Computed values

An O atom (bonded to 1 Ga and 2 Zn; 2.94 Å from the defect) at an O vacancy holding one H (charge +1; as H on metal; the missing O was bonded to 2 Ga and 1 Zn; nearest metals Ga at 1.8 Å, Ga at 1.9 Å, Zn at 2.6 Å, Zn at 3.0 Å and Zn at 3.2 Å) in a-InGaZnO4 at a low density of 5.24 g/cm³ was studied in DFT-r2SCAN (remark: not checked against measurements; a learned potential made the glass; without the cell's charged background, about 0.2 eV higher per unit of positive charge; with the core hole its sign may differ), where its initial-state contribution to the O 1s binding energy shift from the average over O atoms in the defect-free film equals -0.19 eV and its O 1s binding energy shift in the initial-state approximation, relative to the same atom without the defect equals 0.14 eV.